Compound & Symmetry & System & Method & Remark & Result \\
\hline
(OH + H)/Ge(100)-(2×1) (one pair per dimer, all OH on one side of the row) & - & surface Ge atom (bonded to O and 2 Ge, and to O of the adsorbate; 1.6 Å below the adsorbate-free surface's top heavy atom) beside reacted O2 (inserted into a surface Ge-Ge bond), coverage 0.78 per nm² & r²SCAN on r²SCAN+rVV10 geometries & other products may be lower & Bader charge of Ge (ground state) 1.16 e; Bader charge of Ge (with the core hole, counting its charge) 1.08 e \\
VN & P$\bar{6}$m2, hexagonal & Ge$_{\mathrm{N}}$ & r²SCAN & - & Bader charge of Ge -0.58 e; magnetic moment of Ge 0 μB; relaxation volume 13.1 Å³; shortest Ge-V distance 2.22 Å; shortest Ge-N distance 2.68 Å \\
pristine Si$_{0.5}$Ge$_{0.5}$(100) with buckled dimers in a p(2×2) arrangement & - & surface Ge atom (bonded to 3 Si, and to Zn of the adsorbate; 0.4 Å below the adsorbate-free surface's top heavy atom) beside reacted ZnEt2 (split into C2H5Zn (on Ge) and C2H5 (on Si)), coverage 0.82 per nm² & r²SCAN on r²SCAN+rVV10 geometries & one random arrangement of the alloy; other products may be lower & Bader charge of Ge (ground state) -0.36 e; Bader charge of Ge (with the core hole, counting its charge) -0.93 e \\
IrSi & Pnma, orthorhombic & Ge interstitial migration, axes b < a < c & r²SCAN & - & Bader charge of Ge (in the lowest state) 0.46 e; magnetic moment of Ge (in the lowest state) 0 μB; relaxation volume (in the lowest state) 17.2 Å³; shortest Ge-Ir distance (in the lowest state) 2.41 Å; shortest Ge-Si distance (in the lowest state) 2.42 Å \\
wurtzite GaN & P6$_3$mc, hexagonal & nearest-neighbor Ge$_{\mathrm{Ga}}$–Be$_{\mathrm{Ga}}$ pair, charge 0, atom: Ge with 4 N at 1.86 to 1.91 Å, part of the defect & r²SCAN & - & Bader charge of Ge (ground state) 2.01 e \\
NbB$_2$ & P6/mmm, hexagonal & vacancy-assisted Ge migration, on Nb's site, paired with a vacancy of Nb & r²SCAN & - & Bader charge of Ge (in the lowest state) 0.67 e; magnetic moment of Ge (in the lowest state) 0 μB; relaxation volume (in the lowest state) -1.3 Å³; shortest Ge-B distance (in the lowest state) 2.19 Å \\
Mo2C & Pbcn & Ge migration by the vacancy mechanism, on Mo's site, paired with a vacancy of Mo, axes a < c < b & r²SCAN & - & Bader charge of Ge (at the transition state) 0.26 e; magnetic moment of Ge (at the transition state) 0 μB; relaxation volume (at the transition state) -1.2 Å³; shortest Ge-C distance (at the transition state) 2.14 Å; shortest Ge-Mo distance (at the transition state) 2.45 Å \\
an extra Ge atom in phosphosilicate glass with one P to eight Si & - & charge 0, mean over cells & r²SCAN & the glass is a bond-switching model & Bader charge of Ge (at the transition state of migration) 1.25 e; net spin moment (at the transition state of migration) 0.0 μB; distance from Ge to its nearest atom (at the transition state of migration) 1.66 Å; strain energy of the glass (at the transition state of migration) 7.33 eV \\